DFT results

Sr6BiAl(BO3)6 in R-3, no. 148 by DFT-r2SCAN (remark: without LO-TO splitting) => highest-frequency Γ mode without LO–TO splitting 1343 cm-1
PrFeGe3 in I4mm, no. 107 by DFT-r2SCAN (remark: without LO-TO splitting) => highest-frequency Γ mode without LO–TO splitting 297 cm-1
CaIrAsO6 in P-31c by DFT-r2SCAN (remark: has imaginary modes; without LO-TO splitting) => highest-frequency Γ mode without LO–TO splitting 723 cm-1
Ca4Mg4Fe3H22 in P-43m, no. 215, electron transport by HSE06 with spin–orbit coupling => thermopower S with 1e+18 carriers/cm³ at 300 K -540 μV/K, thermopower S with 1e+19 carriers/cm³ at 300 K -347 μV/K, thermopower S with 1e+20 carriers/cm³ at 300 K -186 μV/K, thermopower S with 1e+21 carriers/cm³ at 300 K -73 μV/K
Mg3GeTe4 in I-42m, no. 121 by DFT-HSE06 => high-frequency dielectric constant ε∞ 6.44, refractive index n 2.54, n_max − n_min 0.046, electronic zero-frequency reflectivity R(0) 0.189, optical polarizability 42.3 Å³ per formula unit
Al2WO6 in P42/mnm, no. 136 by DFT-r2SCAN => u_rms of Al along c at 298 K 0.052 Å, rms thermal displacement of Al atoms normal to the c axis at 298 K 0.064 Å, u_rms of W along c at 298 K 0.044 Å, rms thermal displacement of W atoms normal to the c axis at 298 K 0.051 Å, u_rms of O along c at 298 K 0.060 Å, rms thermal displacement of O atoms normal to the c axis at 298 K 0.065 Å
perovskite sodium nickel fluoride, 300 K by r2SCAN+U => lattice thermal conductivity κL 3.6 W/(m·K), isotopically pure lattice thermal conductivity 3.6 W/(m·K), lattice thermal conductivity of a polycrystal with 100 nm grains 3.0 W/(m·K), lattice thermal diffusivity 1.1 mm²/s, CV/V 3.18 MJ/(m³ K), heat-capacity-weighted phonon–phonon linewidth in per cent of frequency 3.4
ZnSc2VO6 in P1, no. 1 by r2SCAN+U and HSE06 => high-frequency dielectric constant ε∞ 4.54, ionic dielectric constant 17.2, refractive index n 2.13, n_max − n_min 0.105, electronic zero-frequency reflectivity R(0) 0.130, optical polarizability 14.1 Å³ per formula unit
Y3Ir2AuIn3 in P-62m, no. 189 by PBEsol with spin–orbit coupling => plasma energy ħω_p along a 2.6 eV, plasma energy along the c axis 4.6 eV
Ba2ScAlS5 in Cmc21, no. 36, 300 K by r2SCAN+rVV10 => v_median of heat carriers along the axis of largest κ 1.6 km s⁻¹, median lifetime of the phonons responsible for heat conduction along the easiest heat-flow direction 8.5 ps
Ga2Ti7O6 in C2/m, no. 12 by DFT-r2SCAN => phonon free energy Fph(50 K) 60 meV atom⁻¹, phonon free energy Fph(100 K) 59 meV atom⁻¹, phonon free energy Fph(200 K) 51 meV atom⁻¹, phonon free energy Fph(298 K) 35 meV atom⁻¹, phonon free energy Fph(600 K) -51 meV atom⁻¹, phonon free energy Fph(1000 K) -223 meV atom⁻¹
D88 Zr5Si3 by DFT-r2SCAN => percent change in lattice parameter a per 1% change in volume 0.30, linear strain along c (%) per 1% increase in volume 0.40
ZnWN2 in P63/mmc, holes by r2SCAN with spin–orbit coupling (remark: The undoped crystal's own electrons and holes change the coefficient by 10 μV/K or more up to 10¹⁸ per cm³ at 600 K and up to 10¹⁹ at 900 K, and the second set's often at heavier doping and lower temperature too. Those values, of which some even have their sign reversed, hang on the gap, and on giving electrons and holes the same relaxation time. r2SCAN usually makes a gap too narrow. HSE06 gives these bands a gap of 0.95 eV) => thermopower S with 1e+18 carriers/cm³ at 600 K 189 μV/K, thermopower S with 1e+19 carriers/cm³ at 600 K 324 μV/K, thermopower S with 1e+20 carriers/cm³ at 600 K 154 μV/K
Cu2ScO4 in C2/c, no. 15 by DFT-r2SCAN => centroid of the Cu-projected phonon DOS 257 cm-1, centroid of the Sc-projected phonon DOS 242 cm-1, centroid of the O-projected phonon DOS 455 cm-1
BaInAsO in Pmc21, no. 26 by r2SCAN+rVV10 and r2SCAN => Fröhlich α (electrons) 0.800, e⁻ polaron binding energy 27 meV, electron polaron effective mass 0.27 mₑ, hole Fröhlich coupling constant 1.31, polaron binding energy for holes 43 meV, polaronic hole mass 0.76 mₑ
IrSbS in Pca21, no. 29, 300 K by DFT-r2SCAN => 3rd-order/2nd-order force ratio in percent for thermal displacements with classical statistics 11, four-phonon percentage of the total scattering rate of heat-carrying phonons 3, tunnelling contribution as a percentage of thermal conductivity 0.00